Calculated properties

Within r2SCAN, GdY<sub>3</sub>O<sub>6</sub> (space group C2) (temp. 300 K) is found to have a lattice thermal conductivity within one 100 nm grain (a) of 4.4 W/(m K), a lattice thermal conductivity within one 100 nm grain (b) of 4.6 W/(m K) and a lattice thermal conductivity within one 100 nm grain (c) of 4.5 W/(m K). MnGa<sub>2</sub>SeS<sub>3</sub> (space group P1) (temp. 600 K) was studied in r2SCAN, where its lattice thermal conductivity within one 100 nm grain (a) equals 2.2 W/(m K), its lattice thermal conductivity within one 100 nm grain (b) equals 2.3 W/(m K) and its lattice thermal conductivity within one 100 nm grain (c) equals 3.0 W/(m K). Within r²SCAN+rVV10, Ba<sub>2</sub>Bi<sub>2</sub>O<sub>2</sub>Te<sub>3</sub> (space group C2/m) (temp. 600 K) is found to have a lattice thermal conductivity within one 100 nm grain (a) of 0.42 W/(m K), a lattice thermal conductivity within one 100 nm grain (b) of 1.1 W/(m K) and a lattice thermal conductivity within one 100 nm grain (c) of 0.50 W/(m K). La<sub>3</sub>CuSnS<sub>7</sub> (space group P6<sub>3</sub>) (temp. 600 K) was studied in r2SCAN, where its lattice thermal conductivity within one 100 nm grain (a) equals 0.77 W/(m K), its lattice thermal conductivity within one 100 nm grain (b) equals 0.77 W/(m K) and its lattice thermal conductivity within one 100 nm grain (c) equals 0.86 W/(m K). 6H-cadmium iodide (space group P3m1) (temp. 300 K) was studied in r²SCAN+rVV10, where its lattice thermal conductivity within one 100 nm grain (a) equals 1.1 W/(m K), its lattice thermal conductivity within one 100 nm grain (b) equals 1.1 W/(m K) and its lattice thermal conductivity within one 100 nm grain (c) equals 0.29 W/(m K). farringtonite-type MgCo<sub>2</sub>(PO<sub>4</sub>)<sub>2</sub> (temp. 600 K) was studied in r²SCAN+U, where its lattice thermal conductivity within one 100 nm grain (a) equals 2.6 W/(m K), its lattice thermal conductivity within one 100 nm grain (b) equals 1.7 W/(m K) and its lattice thermal conductivity within one 100 nm grain (c) equals 2.4 W/(m K). CuMoO4 (space group P-1) (at 300 K) was studied in r2SCAN, where its lattice thermal conductivity within one 100 nm grain (a) equals 2.9 W/(m K), its lattice thermal conductivity within one 100 nm grain (b) equals 4.8 W/(m K) and its lattice thermal conductivity within one 100 nm grain (c) equals 3.8 W/(m K). Within r²SCAN+rVV10, tetragonal bismuth oxyiodide (temp. 300 K) is found to have a lattice thermal conductivity within one 100 nm grain (a) of 2.9 W/(m K), a lattice thermal conductivity within one 100 nm grain (b) of 2.9 W/(m K) and a lattice thermal conductivity within one 100 nm grain (c) of 0.39 W/(m K). RbGdS<sub>2</sub> (space group R-3m) (temp. 600 K) was studied in r²SCAN+rVV10, where its lattice thermal conductivity within one 100 nm grain (a) equals 2.0 W/(m K), its lattice thermal conductivity within one 100 nm grain (b) equals 2.0 W/(m K) and its lattice thermal conductivity within one 100 nm grain (c) equals 1.1 W/(m K). CdSnSbAs (space group Cc) (at 300 K) was studied in r²SCAN+rVV10, where its lattice thermal conductivity within one 100 nm grain (a) equals 2.3 W/(m K), its lattice thermal conductivity within one 100 nm grain (b) equals 2.2 W/(m K) and its lattice thermal conductivity within one 100 nm grain (c) equals 2.1 W/(m K). Within r2SCAN, La<sub>4</sub>Ga<sub>6</sub>O<sub>15</sub> (space group Ima2) (temp. 300 K) is found to have a lattice thermal conductivity within one 100 nm grain (a) of 1.1 W/(m K), a lattice thermal conductivity within one 100 nm grain (b) of 1.3 W/(m K) and a lattice thermal conductivity within one 100 nm grain (c) of 0.99 W/(m K). Within r2SCAN, Zr<sub>2</sub>N<sub>2</sub>Se (space group P6<sub>3</sub>/mmc) (temp. 600 K) is found to have a lattice thermal conductivity within one 100 nm grain (a) of 7.8 W/(m K), a lattice thermal conductivity within one 100 nm grain (b) of 7.8 W/(m K) and a lattice thermal conductivity within one 100 nm grain (c) of 4.5 W/(m K). BaTe<sub>3</sub>O<sub>7</sub> (space group P2<sub>1</sub>/c) (temp. 300 K) was studied in r2SCAN, where its lattice thermal conductivity within one 100 nm grain (a) equals 1.0 W/(m K), its lattice thermal conductivity within one 100 nm grain (b) equals 0.88 W/(m K) and its lattice thermal conductivity within one 100 nm grain (c) equals 1.1 W/(m K). arsenic pentoxide (As<sub>2</sub>O<sub>5</sub>) (space group P2<sub>1</sub>2<sub>1</sub>2<sub>1</sub>) (temp. 300 K) was studied in r2SCAN, where its lattice thermal conductivity within one 100 nm grain (a) equals 6.4 W/(m K), its lattice thermal conductivity within one 100 nm grain (b) equals 1.9 W/(m K) and its lattice thermal conductivity within one 100 nm grain (c) equals 2.2 W/(m K). Within r2SCAN, Pb2(BO3)F (space group P63/m) (at 300 K) is found to have a lattice thermal conductivity within one 100 nm grain (a) of 0.83 W/(m K), a lattice thermal conductivity within one 100 nm grain (b) of 0.83 W/(m K) and a lattice thermal conductivity within one 100 nm grain (c) of 0.53 W/(m K). molybdenum oxytrifluoride (MoOF<sub>3</sub>) (space group Cm) (temp. 300 K) was studied in r²SCAN+U+rVV10, where its lattice thermal conductivity within one 100 nm grain (a) equals 4.9 W/(m K), its lattice thermal conductivity within one 100 nm grain (b) equals 1.1 W/(m K) and its lattice thermal conductivity within one 100 nm grain (c) equals 5.4 W/(m K).